Computed values

[PBEsol on r2SCAN+rVV10 geometries] free film of θ (C2/m) Al2O3, with water at a chemical potential of -1.5 eV from a free molecule's energy at 0 K, from bulk and surface energies alone (remark: the same calculation in r2SCAN+rVV10 missed its lab check): thickness below which it is more stable than the α (corundum, R-3c) phase (at that phase's density) = 2.2 nm